the reaction Ti(Cp)* → Ti* + (Cp)* on N/Ti-terminated TiN(100) by r2SCAN+rVV10//rev-vdW-DF2 (remark: the same calculation in rev-vdW-DF2 missed its lab check; the saddle has no imaginary mode on a rigid slab) → activation energy (Ea) relative to the adsorbed reactant state 2.02 eV
(101) surface of α-cristobalite SiO₂ with 4.9 Q³ silanols/nm², band of the rock of CH3 bonded to O (4 modes per cell) at the reacting site after the step O-H* + SiPh(OMe)3 → O-SiPh(OMe)2* + MeOH, 1.6 nm² cell by rev-vdW-DF2 (remark: not checked against measurements; the product may have lower forms) → IR band intensity per simulation cell (electric field along the surface normal) 4.9 km/mol
a-HfO₂ (6.7 OH/nm²), inhibitor layer of benzaldehyde (bound by benzaldehyde → benzaldehyde*), 1.19 nm² cell by r2SCAN+rVV10 (remark: this method missed its lab check on layers' densities and losses; one more molecule would fit; one patch of a glass that a learned potential made; this layer may not form) → reaction energy per added molecule from 0 to 0.8 per nm² -1.38 eV, reaction energy per added molecule from 0.8 to 1.7 per nm² -0.77 eV
pseudomorphic Al₀.₂₅Ga₀.₇₅N layer on a GaN(0001) substrate, Al atom (bonded to 1 H at 1.77 Å and 4 N at 1.92 to 2.00 Å; bonded to the added H; 4.2 Å into the Al0.25Ga0.75N from the interface at the Ga face (0001) of GaN) at interstitial H (charge -1; 4.8 Å into the Al0.25Ga0.75N from the interface at the Ga face (0001) of GaN) in a stack by PBEsol ΔSCF on HSE06 geometries (remark: atoms' shifts narrowly missed their lab check; one small model of the interface; the alloy is an ordered stand-in; the frozen core made Al's shifts 12% off in test molecules) → Al 2p core-level shift relative to the same atom in the defect-free structure -0.61 eV, ΔEB^initial(Al 2p) vs. the same atom without the defect -0.52 eV, Al 2p chemical shift due to final-state effects, relative to the same atom in the defect-free system -0.09 eV
pristine NiSi(010) in the Pnma setting with b as the smallest lattice parameter, F atom (in F5Mo; bonded to Mo; one of 2 alike) of reacted MoF6 (split into F4Mo (on Ni and Si) and 2 × F (on Si)), coverage 0.89 per nm² by r2SCAN ΔSCF on r2SCAN+rVV10 geometries (remark: its lab check passed, but had no case like this; the thin slab distorts; the surface is metastable, as it has a lower form; other products may be lower) → F 1s binding energy (referenced to the Fermi level, calibrated to one measured line) 683.54 eV
amorphous-phase Ga₂O₃, O atom (bonded to 3 Ga; 3.75 Å from the defect) at an O vacancy holding two H (charge 0; as two H on metals; the missing O was bonded to 3 Ga; nearest metals Ga at 1.7 Å, Ga at 1.9 Å, Ga at 2.1 Å, Ga at 2.9 Å and Ga at 3.2 Å) by r2SCAN meta-GGA (remark: such values missed their lab check; a learned potential made the glass) → ¹⁷O QCC (C_Q) 7.39 MHz, quadrupole asymmetry parameter η 0.33
amorphous InGaZnO4 (cooled at 3 K/ps), O atom (of a hydroxyl; neighbours Ga at 1.95 Å (which has 5 O), In at 2.14 Å (6 O); H at 0.982 Å; 0.98 Å from the defect) at interstitial H (charge +1; as a hydroxyl; nearest metals Ga at 2.3 Å, Ga at 2.7 Å, In at 2.8 Å, Zn at 2.9 Å and In at 3.0 Å) by r2SCAN ΔSCF (remark: a learned potential made the glass; includes a lasting rearrangement of the glass; without the cell's charged background, about 0.2 eV higher per unit of positive charge) → O 1s BE shift vs. mean O BE of the defect-free film 0.87 eV
β-Si₃N₄(0001) surface with OH and NH densities of 6.0 and 6.0 nm⁻², respectively, Hf(NO3)4 adsorbed, 1.50 nm² cell, gas at 10 Pa by transition-state theory on HSE06-D3(BJ)//r2SCAN+rVV10 (remark: not checked against measurements; includes a surface proton's move; the slab has a lower form) → log10 of the equilibrium fractional coverage by the intact molecule at 250 °C, ignoring reactions -0.3
rutile GeO2 in P42/mnm, Pb on Ge's site, with the pure elements as reservoirs by rev-vdW-DF2 with HSE06 band edges (remark: not checked against measurements) → formation energy with the Fermi level at midgap 4.42 eV, favoured charge state with the Fermi energy at the middle of the band gap 0.00 e
Cr(CO)₆ on hydroxylated α-Al₂O₃(0001) with 15.3 bridging OH per nm², coverage 0.73 per nm², intact by r2SCAN+rVV10 → surface distortion energy 0.01 eV, energy cost of distorting the adsorbate from its free geometry to its adsorbed geometry 0.00 eV, E_int between the deformed adsorbate and surface -0.46 eV, nonlocal correlation contribution to the adsorption energy (dispersion) -0.30 eV
InGaZnO₄:Mg (R3m, 25% substitution on the Zn site, [Mg] = 3.1×10²¹ cm⁻³), crystal with Ga and Zn in separate layers, periodic array of neutral dopants, at the undoped r2SCAN lattice by r2SCAN meta-GGA (remark: not checked against measurements) → mean Δa/a0 (free cell) -0.042 %, c-axis strain εc for an unconstrained cell -0.466 %, linear strain transverse to c on releasing the cell constraint 0.169 %, linear lattice strain per unit dopant concentration -0.14 Å3, calculated bandgap shift caused solely by the dopants' lattice strain 0.016 eV
reaction Ta(N(CH3)2)* + H* → Ta* + HN(CH3)2* on Al-terminated Al3Ta(110) by RPBE//rev-vdW-DF2 (remark: this method puts whole depositions too far uphill) → energy change of the surface reaction, each species adsorbed on its own 0.60 eV
organosilicate glass (SiCOH) with CH3/Si = 1/3 (Si₃₀C₁₀O₅₅H₃₀ model), one NH3 molecule, at one cell's bottleneck, centred 1.25 Å from the nearest atom of the undisturbed glass, closest contact H to O 2.10 Å, at the transition state by r2SCAN+rVV10 (remark: the glass is a bond-switching model; a lower path may be missing) → guest harm. vib. freq. (7th highest, glass fixed) 480 1/cm, guest harm. vib. freq. (8th highest, glass fixed) 330 1/cm, guest harm. vib. freq. (9th highest, glass fixed) 240 1/cm, guest harm. vib. freq. (10th highest, glass fixed) 190 1/cm, guest harm. vib. freq. (11th highest, glass fixed) 130 1/cm
Ti₂N in P4₂/mnm, #136, Si solute, rich limits set by the pure elements or spontaneous vacancies, ignoring other compounds by RPBE on r2SCAN geometries (remark: not checked against measurements; a lower, disordered structure isn't counted; this route is in doubt) → equilibrium interstitial diffusion activation energy Q in the Ti-rich limit, measured from its lowest-energy site 2.08 eV, equilibrium interstitial diffusion activation energy Q in the N-rich limit, measured from its lowest-energy site 1.91 eV
one Pd atom on free-standing monolayer h-BN with a 21.8° tilt boundary of pentagons and heptagons, with N-N bonds, where it lands from above, in a periodic sheet of 96 atoms by r2SCAN+rVV10 (remark: the cell has a second, opposite boundary) → energy of the highest occupied state referenced to the atom-side vacuum level -4.73 eV, bottom empty electronic level, measured from the vacuum level on the side where the atom sits -2.57 eV
amorphous In-Ga-Zn oxide (In:Ga:Zn = 2:3:1), O atom (neighbours Zn at 1.92 Å (which has 4 O), Ga at 2.12 Å (4 O), In at 2.15 Å (6 O), In at 2.25 Å (6 O); 2.8 Å from the defect) at an O vacancy (charge +1; the missing O was bonded to 1 In and 2 Ga; nearest metals Ga at 1.9 Å, In at 2.6 Å, Ga at 2.8 Å, In at 3.2 Å and Ga at 3.5 Å) by LAK on r2SCAN geometries (remark: not checked against measurements; a learned potential made the glass; it may ionize in a larger cell; this form is never the stable one in HSE06) → ¹⁷O isotropic hyperfine coupling constant -87.0 MHz, principal ¹⁷O HFCC (smallest in magnitude) -81.0 MHz, intermediate-magnitude ¹⁷O A-tensor principal component -82.0 MHz, ¹⁷O hyperfine principal value (largest in magnitude) -97.0 MHz
HfSiO₄ in I4₁/amd, #141, Nb substitutional on Hf (Nb(Hf)) by r2SCAN with HSE06 band edges (remark: this method missed its lab check on levels) → ZPL energy for hole capture by the 0 charge state 3.97 eV, Franck–Condon shift for hole capture at charge 0 0.88 eV, mean energy of the phonons coupled to hole capture by a centre of charge 0 94 meV, lower bound on the Huang–Rhys factor S for hole capture in charge state 0 9.4, classical barrier ΔEb for non-radiative hole capture in the 0 charge state 2.70 eV, luminescence band width at room temperature for capture of a hole by the defect with charge 0 0.70 eV
phosphosilicate glass (PSG) with P:Si = 1:8 (Si₃₂P₄O₇₄ model), one HCl molecule by transition-state theory on r2SCAN+rVV10 (remark: not checked against measurements; the glass is a bond-switching model; for the intact gas, which may also react with the glass; uncertain by an order of magnitude or more; a real film may be far more permeable; in some cells a lower path may be missing) → common logarithm of the infinite-dilution permeability in mol m⁻¹ s⁻¹ Pa⁻¹ at T = 200 °C (median of 5 supercells) -27.2, common logarithm of the infinite-dilution permeability in mol m⁻¹ s⁻¹ Pa⁻¹ at T = 400 °C (median of 5 supercells) -23.5, common logarithm of the infinite-dilution permeability in mol m⁻¹ s⁻¹ Pa⁻¹ at T = 900 °C (median of 5 supercells) -19.7
Ni replacing Ti at the (011) twin boundary of C54-type TiSi₂, 3.53 solute atoms per nm², with a the shortest axis and c the longest by r2SCAN + Landauer transport (remark: this method missed its lab check on pure metals' clean boundaries; may not be converged) → RA_doped − RA_clean 1.47 fΩ m², RA product 2.30 fΩ m², average probability of electron reflection 58.4 %, ballistic Landauer conductance per unit area 0.2542 ×10¹⁵ S/m²
Si(100)-(2×1), with one Cl on each dimer atom, reaction Cl* + PH3 → PH2* + HCl, 1.18 nm² cell by rev-vdW-DF2//r2SCAN+rVV10 (remark: not checked against measurements) → reaction energy including product desorption, relative to the separated reactants 0.42 eV
perovskite SrTiO₃:Ca (2 Ca_Sr per 8 f.u.), one quasi-random cell, stress-free, space group Pmm2 by r2SCAN+rVV10 (remark: not checked against measurements) → ECoN(Sr) 10.7, Δr_max(Sr) from the ideal site 0.13 Å, mean Ti–X distance (X = bonded atom) 1.947 Å, shortest Ti–ligand distance 1.865 Å, ECoN(Ti) 5.8, Δr_max(Ti) from the ideal site 0.10 Å
bare (110)-oriented molybdenum surface, C atom (in C12H11Mo; bonded to H, 2 C and Mo; one of 6 alike) of reacted Mo(C6H6)2 (split into C12H11Mo (on Mo) and H (on Mo)), coverage 0.89 per nm² by RPBE ΔSCF on r2SCAN+rVV10 geometries (remark: its lab check passed, but had no case like this; other products may be lower) → C 1s binding energy (referenced to the Fermi level, calibrated to one measured line) 284.50 eV
HCl adsorbed on Si-terminated NbSi2(10-12) by optB88-vdW//rev-vdW-DF2 (remark: the same calculation in rev-vdW-DF2 missed its lab check) → binding energy to the surface (negative if bound) -0.27 eV
gaseous CFClI, name: chlorofluoroiodomethyl radical by ωB97M-V//ωB97X-D3(BJ) → adiabatic IE 7.84 eV
rs-AlN with 16.7 cation% B, stress-free, one quasi-random Al40B8N48 cell by r2SCAN meta-GGA (remark: the same calculation in r2SCAN+rVV10 missed its lab check) → relative energy with respect to the wurtzite phase 453.6 meV per formula unit
neutral V atom interacting with a neutral La atom in vacuum, lowest electronic state found, relative to the separate atoms by scalar-relativistic ωB97M-V (remark: not checked against measurements) → two-body interaction energy at 2.2 Å separation -1.337 eV
neutral Pd atom interacting with a neutral Cs atom in vacuum, lowest electronic state found, head-on collision, by centre-of-mass energy by scalar-relativistic CCSD(T) (remark: not checked against measurements) → minimum internuclear distance at a collision energy of 3000 eV 0.525 Å
the gas-phase ligand exchange AlF3 + SiH2Cl2 → AlHF2 + SiHCl2F by transition-state theory with Eckart tunneling on CCSD(T)//ωB97X-D3(BJ) (remark: not checked against measurements) → log₁₀ of the second-order rate constant (cm³ molecule⁻¹ s⁻¹) in the infinite-pressure limit at 100 °C -20.0, log₁₀ of the second-order rate constant (cm³ molecule⁻¹ s⁻¹) in the infinite-pressure limit at 200 °C -18.8, log₁₀ of the second-order rate constant (cm³ molecule⁻¹ s⁻¹) in the infinite-pressure limit at 300 °C -18.0, log₁₀ of the second-order rate constant (cm³ molecule⁻¹ s⁻¹) in the infinite-pressure limit at 400 °C -17.4
clean AlN(101̄0) surface, Mg atom (bonded to 4 C, and to 2 N and Al of the surface) of intact adsorbed MgCp2, coverage 1.08 per nm² by HSE06 ΔSCF on r2SCAN+rVV10 geometries (remark: its lab check passed, but had no case like this; partly dissociated, with a bond stretched by over 18%; its calibration, in a metal, may not carry over) → EB(Mg 2p3/2) (adsorbate-free surface E_vac = 0, calibrated to one experimental line) 55.87 eV
addition reaction WOCl₄ + HI → W(OH)Cl₄I in the gas phase by r2SCAN-D4//ωB97X-D3(BJ) (remark: not checked against measurements) → H(products) − H(reactants) at 298 K 29.2 kJ/mol
CHCHCHCHCH(a) → CHCHCHCCH(a) + H(a) on the Cu(111) facet by r2SCAN+rVV10//rev-vdW-DF2 (remark: not checked against measurements) → energy change of the surface reaction, each species adsorbed on its own 0.43 eV
BaTiO₃ in P4mm, #99, tetragonal perovskite structure, in shear on (010) along [100], other stresses relaxed by r2SCAN meta-GGA (remark: in r2SCAN the structure is unstable, or nearly so, even before it's strained) → interatomic distance of the most elongated Ba-O neighbor pair at 17.5% applied shear strain 3.083 Å, interatomic distance of the most elongated Ba-O neighbor pair at 21% applied shear strain 3.143 Å, interatomic distance of the most elongated Ba-O neighbor pair at 22.8% applied shear strain 3.167 Å